First-principles data

At the PBEsol+D3 level, face-centered cubic aluminum ([111] axis strained uniaxially by -1.2%) shows a calculated band gap of 0.00 eV. As measured, unstrained Al (Fm-3m) has a band gap of 0 eV (a metal, no gap).

At the PBEsol level, LaSH in P-6m2 shows a calculated band gap of 1.81 eV.